Computed values

Compound, Space group, Case, Theory, Result
ordered NiGe0.5Si0.5, Pmc2_1, -, MACE-MPA-0 (machine-learned potential), volume 12.9 Å³/atom
CaCdGa3, I-4m2, -, LDA, formation energy -0.38 eV/atom
CaTiPb2O6, P4mm, with the lattice vectors of BaTiPb2O6, PBEsol, calculated smallest direct gap 1.503 eV
Sc2NiGaO6, R3, -, PBEsol, density of states within about 0.2 eV of the Fermi level 0.333 states/eV per atom; spin polarisation near the Fermi level 99.95 %; largest spin moment on one atom 0.732 μB